According to DFT-r2SCAN, Na2Ag3F8 (space group P-1) has a density-of-states mass of conduction electrons of 10 m_0, an effective density of states for electrons at T = 300 K of 8.4e+20 cm⁻³, an energy separation to the next conduction band of the same spin of 0.01 eV, a hole effective mass m<sub>h</sub>* of 13 m_0, a m<sub>dh</sub>* of 9.8 m_0 and a hole effective density of states (Nv) at 300 K of 7.7e+20 cm⁻³.